Simulation summary

bare Ir(100) following iodine adsorption, 13.6 × 10¹⁴ cm⁻² I added, reaction HI(g) → I(surface) + 1/2 H2(g), simulation cell with a 1.18 nm² cross-section parallel to the surface / rev-vdW-DF2//r²SCAN+rVV10 (remark: r2SCAN+rVV10 missed its lab check; a rebuilt layer, which a real surface needn't reach) / average reaction energy from zero to this coverage -1.08 eV
Ni3Si (Pm-3m), Zn on Si's site, rich limits set by the pure elements or spontaneous vacancies, ignoring other compounds / PBEsol on r²SCAN geometries (remark: not checked against measurements) / dissolution energy of Zn from bulk Zn (Ni-rich) -0.55 eV / dissolution energy of Zn from bulk Zn (Si-rich) 1.57 eV